DFT results

Ni2Co3 (I4/mmm) by DFT (PBEsol) => density 9.424 g/cm^3, ⟨dNN⟩ 2.443 Å, lattice parameter a 2.446 Å, unit-cell parameter c 17.33 Å, mean bond length between the Ni site and its 12 nearest neighbours 2.453 Å
ReGe (P213) by DFT (PBEsol) => density 14.74 g/cm^3, ⟨dNN⟩ 2.452 Å, lattice parameter a 4.886 Å, mean bond length between the Re site and its 13 nearest neighbours 2.795 Å
BaTiSn2O6 (P4mm) by DFT (PBEsol) => density 6.562 g/cm^3, ⟨dNN⟩ 2.103 Å, lattice parameter a 4.006 Å, unit-cell parameter c 8.180 Å, mean bond length between the Ti site and its 6 nearest neighbours 1.977 Å
Zr2Sn3S6Se4 (P3m1) by r2SCAN+D3(BJ) => density 4.823 g/cm^3, ⟨dNN⟩ 2.606 Å, lattice parameter a 3.720 Å, unit-cell parameter c 30.07 Å, mean bond length between the Zr site and its 6 nearest neighbours 2.625 Å
BaPtBiO6 (P-31c) by r2SCAN meta-GGA => density 7.129 g/cm^3, ⟨dNN⟩ 2.074 Å, lattice parameter a 5.462 Å, unit-cell parameter c 11.49 Å
AuC4P3 (Ima2) by r2SCAN+D3(BJ) => density 3.714 g/cm^3, ⟨dNN⟩ 1.585 Å, lattice parameter a 8.048 Å, length of lattice vector b 10.99 Å, unit-cell parameter c 6.833 Å, mean bond length between the Au site and its 5 nearest neighbours 2.535 Å
molybdenum phosphide (P63/mmc) by DFT (PBEsol) => density 7.457 g/cm^3, ⟨dNN⟩ 2.441 Å, lattice parameter a 3.192 Å, unit-cell parameter c 6.406 Å, mean bond length between the P site and its 6 nearest neighbours 2.442 Å [expt.: MoP (hexagonal, P-6m2): density = 7.34 g/cm³ (298 K)]
LaTiZr6 (P-6m2) by r2SCAN meta-GGA => density 6.368 g/cm^3, ⟨dNN⟩ 3.171 Å, lattice parameter a 6.527 Å, unit-cell parameter c 5.189 Å, mean bond length between the La site and its 12 nearest neighbours 3.260 Å
M-carbon (C) (C2/m) by r2SCAN meta-GGA => density 3.366 g/cm^3, ⟨dNN⟩ 1.522 Å, lattice parameter a 9.170 Å, length of lattice vector b 2.518 Å, unit-cell parameter c 4.138 Å, β (conventional cell) 97.02 ° [expt.: C (hexagonal diamond, P63/mmc): density = 3.51 g/cm³ (theoretical density)]
InSnCrCl6 (P3) by rVV10 => density 3.629 g/cm^3, ⟨dNN⟩ 2.502 Å, lattice parameter a 6.804 Å, unit-cell parameter c 5.687 Å, average first-shell bond length around the Cl site 2.376 Å
TaTiPtAl3 (P-6m2) by r2SCAN meta-GGA => density 9.040 g/cm^3, ⟨dNN⟩ 2.633 Å
C7H7NO2Se4 (P21/c) by r2SCAN+D3(BJ) => density 2.817 g/cm^3, ⟨dNN⟩ 1.285 Å, lattice parameter a 6.391 Å, length of lattice vector b 4.038 Å, unit-cell parameter c 41.38 Å, β (conventional cell) 90.33 °
tungsten diselenide (R-3m) by r2SCAN+rVV10 => density 9.166 g/cm^3, ⟨dNN⟩ 2.548 Å, lattice parameter a 3.313 Å, unit-cell parameter c 39.08 Å, mean bond length between the W site and its 6 nearest neighbours 2.549 Å [expt.: WSe2 (2H, P63/mmc): density = 9.4 g/cm³]
NiGe3S4 (Pmmm) by DFT (PBEsol) => density 4.985 g/cm^3, ⟨dNN⟩ 2.493 Å, lattice parameter a 3.612 Å, length of lattice vector b 5.149 Å, unit-cell parameter c 7.250 Å, mean bond length between the Ni site and its 6 nearest neighbours 2.463 Å
Ta2AlSe2 (R-3m) by r2SCAN+D3(BJ) => density 9.285 g/cm^3, ⟨dNN⟩ 2.596 Å, lattice parameter a 3.236 Å, unit-cell parameter c 32.34 Å, mean bond length between the Al site and its 6 nearest neighbours 2.841 Å
Ta4Pd (I4/m) by r2SCAN meta-GGA => density 15.77 g/cm^3, ⟨dNN⟩ 2.817 Å, lattice parameter a 7.184 Å, unit-cell parameter c 3.387 Å, mean bond length between the Pd site and its 8 nearest neighbours 2.850 Å
PtSn3S6Se2 (C2) by DFT (PBEsol) => density 5.368 g/cm^3, ⟨dNN⟩ 2.484 Å, lattice parameter a 12.61 Å, length of lattice vector b 7.309 Å, unit-cell parameter c 7.350 Å, β (conventional cell) 124.6 °
Ni2Au4Cu3Sn3 (P3m1) by r2SCAN meta-GGA => density 11.91 g/cm^3, ⟨dNN⟩ 2.593 Å, lattice parameter a 4.208 Å, unit-cell parameter c 13.20 Å, average first-shell bond length around the Au site 3.075 Å
RbGdTe2 (R-3m) by DFT (PBEsol) => density 5.640 g/cm^3, ⟨dNN⟩ 3.224 Å, lattice parameter a 4.489 Å, unit-cell parameter c 25.20 Å, mean bond length between the Gd site and its 6 nearest neighbours 3.098 Å
cesium tellurate (I4/mmm) by DFT (PBEsol) => density 6.025 g/cm^3, ⟨dNN⟩ 2.217 Å, lattice parameter a 4.071 Å, unit-cell parameter c 15.21 Å, mean bond length between the Cs site and its 9 nearest neighbours 3.073 Å
ordered FePd6Zn0.5Hg0.5 (I4/mmm), ferromagnetic (101) planes stacked antiferromagnetically by DFT (PBEsol) => density 11.84 g/cm^3, ⟨dNN⟩ 2.693 Å
Mn2CSb (P63/mmc) by r2SCAN meta-GGA => density 7.381 g/cm^3, ⟨dNN⟩ 2.255 Å, lattice parameter a 3.145 Å, unit-cell parameter c 12.80 Å, mean bond length between the Mn site and its 3 nearest neighbours 2.034 Å
C16H14IN3Te2 (P1) by r2SCAN+D3(BJ) => density 2.345 g/cm^3, ⟨dNN⟩ 1.239 Å, lattice parameter a 4.254 Å, length of lattice vector b 7.930 Å, unit-cell parameter c 13.60 Å, mean bond length between the Te site and its 2 nearest neighbours 2.121 Å
MgAgHg2Te4 (Ama2) by r2SCAN meta-GGA => density 6.390 g/cm^3, ⟨dNN⟩ 2.782 Å, lattice parameter a 9.088 Å, length of lattice vector b 9.140 Å, unit-cell parameter c 13.06 Å, mean bond length between the Hg site and its 4 nearest neighbours 2.830 Å
MnFeAu4Pd3 (P-1), P-1-ordered, unlike-pair fraction 67% by r2SCAN meta-GGA => density 14.21 g/cm^3, ⟨dNN⟩ 2.752 Å, lattice parameter a 4.906 Å, length of lattice vector b 7.446 Å, unit-cell parameter c 8.435 Å
BeHgGe2As4 (P1) by r2SCAN meta-GGA => density 6.044 g/cm^3, ⟨dNN⟩ 2.370 Å, lattice parameter a 6.892 Å, length of lattice vector b 6.897 Å, unit-cell parameter c 8.006 Å
ordered Zr0.5Ti0.5SnSe (P4mm) by r2SCAN meta-GGA => density 6.960 g/cm^3, ⟨dNN⟩ 2.778 Å, lattice parameter a 3.936 Å, unit-cell parameter c 8.232 Å, mean bond length between the Sn site and its 8 nearest neighbours 2.911 Å
ZnIn2GeAs4 (I-42m) by DFT (PBEsol) => density 5.479 g/cm^3, ⟨dNN⟩ 2.503 Å, lattice parameter a 5.870 Å, unit-cell parameter c 11.74 Å, mean bond length between the Ge site and its 4 nearest neighbours 2.462 Å
CaAs (Fm-3m) by r2SCAN meta-GGA => density 3.532 g/cm^3, ⟨dNN⟩ 3.001 Å, lattice parameter a 6.003 Å, minimum pair distance r_min around Ca sites 3.001 Å
cyclohexasulfur (sulfur), under biaxial strain of -2.25% in the (11-20) plane by HSE06+D3 => density 2.118 g/cm^3, ⟨dNN⟩ 2.043 Å, shortest center-to-vertex distance in the S coordination polyhedron 2.043 Å, maximum distance from S to its first-shell neighbors 2.044 Å [expt.: unstrained S (epsilon rhombohedral (S6 rings), R-3): density = 2.14 g/cm³]
InNbPt2 (P4/mmm) by r2SCAN meta-GGA => density 14.65 g/cm^3, ⟨dNN⟩ 2.843 Å, lattice parameter a 2.912 Å, unit-cell parameter c 7.991 Å, mean bond length between the In site and its 12 nearest neighbours 2.916 Å
NbSnTe4 (C2/m) by r2SCAN+D3(BJ) => density 6.664 g/cm^3, ⟨dNN⟩ 2.829 Å, lattice parameter a 14.46 Å, length of lattice vector b 3.819 Å, unit-cell parameter c 7.413 Å, β (conventional cell) 118.4 °